Calculated properties

crystal, space group, case, theory, remark, result
Al2BiP, I-42d, (211)-oriented surface, r2SCAN meta-GGA, -, γ_surf 0.7 J/m^2
SmAsO4, I41/a, -, r2SCAN meta-GGA, -, mean atomic volume 12 Å3/atom
CdAl4As4Se, Imm2, temperature: 300, r2SCAN meta-GGA, -, "κ_L,c(300 K) from DFT (r2SCAN) + phonon BTE 12.79 W/(m K)"
Y3Co4, C2/m, "double counting: fixed, bands: r2scan, kelvin: 600, wavelength: 5000", r2SCAN+DMFT at 600 K with a fixed double counting, -, paramagnetic gap from the DMFT optics calculation 0.0 eV; DMFT reflectance at 5000 nm 79 %; α(5000 nm) from DMFT 21.9 per μm; ∫σ_DMFT(ω)dω/∫σ_band(ω)dω for ħω below 0.5 eV 103 %; share of incident solar energy absorbed by a flat surface in DMFT 40.3 %; visible light transmittance of a 10 nm metal film (DMFT) 22 %
InGa3Te4, P63mc, -, HSE06 hybrid DFT, -, calculated smallest valence-to-conduction band separation at the same k-point 1.31 eV
Mg4TeSe2S, P-4m2, -, strained cells' stresses (r2SCAN), -, longitudinal elastic constant c_l (input to AMSET) 71 GPa
CsPt2Se3, R-3m, -, HSE06 hybrid DFT, -, calculated smallest valence-to-conduction band separation at the same k-point 1.77 eV; calculated energy gap including spin-orbit interaction 1.61 eV
NaGe2N3, Cmc21, -, r2SCAN meta-GGA, without LO-TO splitting, highest optical phonon frequency at Γ 923 cm^-1